DFT results

[RPBE ΔSCF on r²SCAN+rVV10 geometries] RuAl(110) (clean surface), surface Ru atom (bonded to H, 6 Al and 4 Ru, and to C of the adsorbate; level with the adsorbate-free surface's top heavy atom; one of 2 alike) beside intact adsorbed CoCp2, coverage 1.00 per nm² (remark: its lab check passed, but had no case like this; partly dissociated, with a bond stretched by over 18%; at best metastable, as a reacted form is lower): Ru 3d5/2 binding energy shift relative to the substrate peak = 0.28 eV